{"formula": "CaMgPt₂Al", "sg": "#119", "xc": "DFT-r2SCAN", "mean Bader basin volume (Ca) [Å³]": 13.8, "mean Bader basin volume (Mg) [Å³]": 5.6, "mean Bader basin volume (Pt) [Å³]": 34.6, "mean Bader basin volume (Al) [Å³]": 8.6}